DFT results

According to r²SCAN+U, KSr2Ni2O6 (P1, No. 1) has a theoretical band gap of 1.24 eV.